* monoclinic Ga<sub>6</sub>P<sub>3</sub>As<sub>2</sub>Sb (space group Cm, monoclinic), sulfur atom occupying an arsenic lattice site (SAs) (site 2 of 2), 1 in 6: HSE (remark: doubtful) energy of substitution 0.7 eV
* D022 Pd<sub>3</sub>In, tungsten atom occupying a palladium lattice site (WPd) (site 2 of 2), 1 in 24: BEEF-vdW (remark: doubtful: it includes the strain energy of another functional's geometry) energy of substitution 2.3 eV
* orthorhombic Sr<sub>2</sub>Pd<sub>3</sub>InGe<sub>4</sub> (space group C222, orthorhombic), silicon atom occupying a germanium lattice site (SiGe) (site 2 of 3), 1 in 12: GGA-PBEsol energy of substitution -0.1 eV
* orthorhombic Ca<sub>2</sub>TiPt<sub>3</sub>Si<sub>4</sub> (space group C222, orthorhombic), copper atom occupying a platinum lattice site (CuPt) (4-fold site), 1 in 9: HSE energy of substitution 1.8 eV
* A15 Ti<sub>3</sub>Ir, zirconium atom occupying an iridium lattice site (ZrIr), 1 in 8: OFR2 (remark: doubtful: it includes the strain energy of another functional's geometry) energy of substitution 3.3 eV
* tetragonal VRh (space group P4/mmm, tetragonal), zirconium atom occupying a vanadium lattice site (Zr<sub>V</sub>), 1 in 16: r²SCAN energy of substitution -0.5 eV
* 2H-copper aluminum oxide, germanium atom occupying a copper lattice site (GeCu), 1 in 8: GGA-PBEsol energy of substitution 0.6 eV
* Sr3Mg2 (space group P4/mbm), La substituting for Sr (14-fold site), 1 in 24: r2SCAN+SOC (remark: doubtful: it includes the strain energy of another functional's geometry) energy of substitution 0.5 eV
* trigonal Au<sub>7</sub>In<sub>3</sub> (space group P-3c1, trigonal), mercury atom occupying a gold lattice site (HgAu) (next to 7 Au and 3 In), 1 in 42: r²SCAN energy of substitution 0.5 eV
* rhombohedral Ba<sub>4</sub>HfO<sub>6</sub> (space group R-3c, rhombohedral), lanthanum atom occupying a barium lattice site (LaBa) (6-fold site), 1 in 16: OFR2 (remark: doubtful: it includes the strain energy of another functional's geometry) energy of substitution -0.5 eV
* skutterudite iridium triarsenide, palladium atom occupying an iridium lattice site (PdIr), 1 in 8: DFT-LDA (remark: doubtful: it includes the strain energy of another functional's geometry) energy of substitution 1.2 eV
* orthorhombic LiSc<sub>2</sub>NbN<sub>4</sub> (space group Fmm2, orthorhombic), oxygen atom occupying a nitrogen lattice site (ON) (next to 1 Li, 1 Nb and 4 Sc), 1 in 16: MACE-MPA-0 (machine-learned potential) energy of substitution -3.4 eV
* NiAs-type aluminum arsenide, chlorine atom occupying an arsenic lattice site (ClAs), 1 in 18: HSE energy of substitution -1.0 eV
* cubic Fr<sub>2</sub>TaCl<sub>6</sub> (space group Fm-3m, cubic), sulfur atom occupying a chlorine lattice site (SCl), 1 in 24: GGA-PBEsol energy of substitution 0.3 eV
* CuInSi2O6 (space group R3), B substituting for Si (site 1 of 2), 1 in 8: revTPSS (remark: doubtful: it includes the strain energy of another functional's geometry) energy of substitution 3.2 eV
* CuAl7 (space group Cm), Ge substituting for Al (next to 8 Al and 4 Cu), 1 in 42: HSE energy of substitution 0.5 eV
* AgInZrTe3 (space group P-1), P substituting for Te (3-fold site), 1 in 18: DFT-LDA (remark: doubtful: it includes the strain energy of another functional's geometry) energy of substitution 0.5 eV
* tetragonal Ti<sub>2</sub>Mo<sub>2</sub>Rh (space group I4/mmm, tetragonal), hafnium atom occupying a molybdenum lattice site (HfMo), 1 in 10: HSE energy of substitution 1.1 eV
* trigonal CdZn<sub>5</sub>S<sub>4</sub>Te<sub>2</sub> (space group P3m1, trigonal), phosphorus atom occupying a sulfur lattice site (PS) (site 4 of 4), 1 in 16: GGA-PBEsol energy of substitution 1.9 eV
* orthorhombic In<sub>2</sub>Ga<sub>3</sub>Sb<sub>5</sub> (space group F222, orthorhombic), cadmium atom occupying a gallium lattice site (CdGa) (site 2 of 2), 1 in 9: HSE energy of substitution 0.8 eV
* rhombohedral Cd<sub>3</sub>Hg<sub>2</sub>SeTe<sub>4</sub> (space group R3m, rhombohedral), chlorine atom occupying a tellurium lattice site (ClTe) (next to 1 Cd and 3 Hg), 1 in 16: HSE energy of substitution 0.2 eV
* tetragonal ScPt<sub>6</sub>In (space group P4/mmm, tetragonal), aluminum atom occupying an indium lattice site (AlIn), 1 in 4: r²SCAN energy of substitution -1.0 eV
* pyrochlore Lu<sub>2</sub>Ru<sub>2</sub>O<sub>7</sub>, molybdenum atom occupying a ruthenium lattice site (MoRu), 1 in 8: r2SCAN+rVV10 energy of substitution -2.8 eV
* hexagonal SrRh<sub>6</sub>As<sub>4</sub> (space group P-6m2, hexagonal), germanium atom occupying an arsenic lattice site (GeAs) (9-fold site), 1 in 12: r2SCAN+SOC energy of substitution -0.3 eV